Formula  Symmetry  Functional  Result  observed
Ti2CrCoRh2Al2  P-4m2  DFT-r2SCAN  log-log slope of magnetic moment versus volume 1.58; hydrostatic bulk modulus 172 GPa  -
Na3HfF7  Cm  DFT-r2SCAN  average volume of sodium atoms by Bader partitioning 8.5 Å^3; average volume of hafnium atoms by Bader partitioning 9.6 Å^3; average volume of fluorine atoms by Bader partitioning 15.8 Å^3  -
K2Cd3SnP4  Cm  r2SCAN+rVV10  electric field gradient Vzz at Sn -7.05 ×10²¹ V/m²; electric field gradient asymmetry η at the tin nucleus 0.71  -
CaFeP2O7  P21/c  r2SCAN+U  hull distance 0.0 meV/atom; mass density 3.35 g/cm3  -
Nb2W3Mo  Imma  DFT-r2SCAN  resistivity × MFP, worst axis 9.44 ×10⁻¹⁶ Ω m²  -
BaPd2Bi2  P21/m  r2SCAN+rVV10  lightness (L*) 70; CIELAB a* (+ red, − green) 14; b* (CIELAB color) 10; chroma C* 17  -
Sr2Au3P  Pmm2  DFT-r2SCAN  electric field gradient Vzz at P -7.85 ×10²¹ V/m²; electric field gradient asymmetry η at the phosphorus nucleus 0.18  -
CuGa2O4  I41/amd  DFT-r2SCAN  magnetic moment per atom 0.00 μB per atom  -
Y3Se4  C2/m  r2SCAN+rVV10  average volume of yttrium atoms by Bader partitioning 15.4 Å^3; average volume of selenium atoms by Bader partitioning 35.4 Å^3  -
Sc2Mn3Rh  P63/mmc  DFT-r2SCAN  ΔEf -0.39 eV atom⁻¹  -
Sc6OsO12  R-3  DFT-r2SCAN  dNN(Os–O) 1.92 Å; dNN(Sc–O) 2.03 Å  -
Sm2RuGe2  C2/m  DFT-r2SCAN  mean Bader charge on samarium atoms 1.41 e; mean Bader charge on ruthenium atoms -0.91 e; mean Bader charge on germanium atoms -0.95 e  -
Sr2Cu2TeO6Br2  P21/c  DFT-r2SCAN  bulk modulus B0 56 GPa  -
RbCuMgS2  Cmme  r2SCAN+rVV10  mh* along a 0.63 m_0; hole mass parallel to the c-axis 1.9 m_0  -
La2SnSe5  Pbam  DFT-HSE06  calculated Eg 0.00 eV  La2SnSe5 (phase not stated): optical gap 1.65 eV
Cs3SbO4  Pnma  r2SCAN+rVV10  effective electron mass in the c direction 0.43 m_0; electron effective mass along b 0.49 m_0; electron m* (∥ a) 0.49 m_0  -